1. InGa₂AlAs₄ (P4̄2m, #111): optB88-vdW mean atomic volume 25.3 Å³ per atom